Si(100)-(2×1) slab with one NH2 at the same end of every dimer in a row and one H at the opposite end, Cl atom (in ClH2Si; bonded to Si) of reacted SiH2Cl2 (split into ClH4NSi (with NH2 from the slab, with no bond to the surface) and Cl (on Si)), θ = 0.85 nm⁻² by HSE06 ΔSCF on r²SCAN+rVV10 geometries (remark: its lab check passed, but had no case like this; other products may be lower) → core-level Cl 2p3/2 binding energy (from the vacuum level of the adsorbate-free surface, calibrated to one measured line) 203.94 eV